Calculations on zinc blende AlN with In on 25% of the cation sites (stress-free, one quasi-random Al36In12N48 cell) with HSE06 on r²SCAN+rVV10 geometries (remark: not checked against measurements) yield a VBM relative to wurtzite, aligned at the anions of -0.77 eV and a conduction band minimum relative to that of the wurtzite phase, anion-aligned of 0.08 eV.